Formula, Space group, System, Method, Donor energy level below the bottom of the conduction band [eV], "Ionization energy of the deepest defect level, measured from the nearer band edge [eV]"
SnAl2O5, Cmcm, Nb replacing Al, "r²SCAN, against HSE06's band edges", 0.43, 1.61